V_O defect in the vicinity of the polar-face 4H-SiC/nitrided SiO2 interface, 0.6 Å into the amorphous SiO2 from interface 2, the C face, (000-1), of 4H-SiC against nitrided SiO2, at a site bonded to 1 C + 1 Si by HISS (remark: one site in one model; the same calculation in HSE06 missed its lab check) -> effective correlation energy U_eff at charge state -1 -1.34 eV
m-HfO2(-111) surface with mixed hydroxylation, 2.3 bridging and 2.3 terminal OH per nm², reaction O-H* + Hf(NMe2)4 → O-Hf(NMe2)3* + HNMe2 (first ligand exchange), 1.31 nm² cell by HSE06-D3(BJ)//r²SCAN+rVV10 (remark: r2SCAN+rVV10 missed its lab check on barriers; includes a rearrangement after desorption) -> overall energy barrier including desorption (largest rise from any state to a later one) 0.06 eV
adsorbed HfI4 on amorphous SiO2 at an OH coverage of 4.1 groups per nm², coverage 0.69 per nm², intact by RPBE-D3//r²SCAN+rVV10 (remark: the same calculation in r2SCAN+rVV10 missed its lab check; one small patch, and a learned potential made the glass; the surface is metastable, as it has a lower form) -> E_slab+ads − E_slab − E_ads,free -0.99 eV
Gd,Si-codoped t-Hf0.5Zr0.5O2 (P42/nmc) with 12.5% Gd and 6.25% Si on the cation sublattice and 3.12% of O sites vacant for charge compensation, stress-free, one quasi-random Hf13Zr13Gd4Si2O62 cell by DFT-r2SCAN (remark: not checked against measurements; the tetragonal cell is distorted, and is tetragonal only on average) -> shortest axis of the pseudocubic unit cell 5.096 angstrom, intermediate-length cell edge in the pseudocubic setting 5.146 angstrom, longest pseudocubic lattice constant 5.167 angstrom
amorphous indium gallium zinc oxide with an atomic ratio of In:Ga:Zn = 1:2:1, O atom (bonded to 2 Ga and 1 Zn; 2.58 Å from the defect) at interstitial H (charge +1; as a hydroxyl; nearest metals Zn at 2.5 Å, Zn at 2.5 Å, Zn at 2.5 Å, Ga at 3.2 Å and Ga at 3.2 Å) by DFT-r2SCAN (remark: such values missed their lab check; a learned potential made the glass) -> NQCC C_Q for ¹⁷O 4.97 MHz, electric field gradient asymmetry parameter 0.72
corundum (alumina), O interstitial adjacent to an O interstitial, charge +1, spin 1/2, about C1 symmetry, nucleus: Al with 5 O at 1.77 to 2.11 Å, 2.48 Å from the atom with the most spin by r²SCAN on HSE06 geometries (remark: the sign means little, as η is near 1) -> aluminum-27 nuclear quadrupole coupling eQV_zz/h -7.25 MHz
step from cyclo[C(CCH)CHCHCHCHCH]* and O* (initial state) to cyclo[C(CCH)CCHCHCHCH]* and OH* (final state) on the Mo(110) facet by r²SCAN+rVV10//rev-vdW-DF2 (remark: the same calculation in rev-vdW-DF2 missed its lab check) -> E_act vs. separately adsorbed reactants 1.83 eV
reduced-density amorphous InGaZnO4 (ρ = 5.24 g cm⁻³), Zn atom (bonded to 4 O at 1.95 to 2.00 Å), defect-free, quenched sample 2 by DFT-r2SCAN (remark: such values missed their lab check; a learned potential made the glass) -> QCC C_Q for Zn-67 -8.8 MHz, electric field gradient asymmetry parameter 0.54
gas-phase reaction Ta(iBu)F4 → TaHF4 + Me2C=CH2 by ωB97M-V//PBE0-D3(BJ) (remark: not checked against measurements; the saddle lies below the separated products) -> enthalpy of activation, ΔH‡, at T = 298 K for one step 110.9 kJ mol⁻¹, one-step free-energy barrier, ΔG‡, at T = 298 K and p = 1 bar 117 kJ mol⁻¹, one-step free-energy barrier, ΔG‡, at T = 500 K and p = 1 bar 120 kJ mol⁻¹, one-step free-energy barrier, ΔG‡, at T = 700 K and p = 1 bar 123 kJ mol⁻¹
t-phase ZrO2 (space group P42/nmc), clamped to the polar phase's (011) plane at -2% biaxial strain, in its own lowest orientation by DFT-PBEsol (remark: not checked against measurements) -> ⟨ε_∞⟩ 5.60
magnesium oxide, O monovacancy adjacent to an O monovacancy, charge +1, spin 1/2, about D2h symmetry, nucleus: O with 6 Mg at 2.09 to 2.13 Å, 2.09 Å from the atom with the most spin, mean of 2 alike by r²SCAN on HSE06 geometries (remark: in a test radical the isotropic part was over 25% off the all-electron value) -> ¹⁷O isotropic hyperfine coupling constant -13.2 MHz, anisotropic ¹⁷O hyperfine coupling constant b (A∥ = a + 2b) -2.62 MHz
otherwise H-covered 4H-SiC(000-1), reaction H(g) + NH2* → NH* + H2(g) (abstraction by a radical) at a surface C atom, a neighbouring C bears H, 0.98 nm² cell by r²SCAN+rVV10 (remark: not checked against measurements) -> binding energy of the reactant to the surface (negative if bound) -0.15 eV, reaction energy with reactants and products at infinite separation -0.63 eV, ΔE (separated reactants → adsorbed products, before desorption) -0.70 eV, desorption energy of the gas-phase product 0.07 eV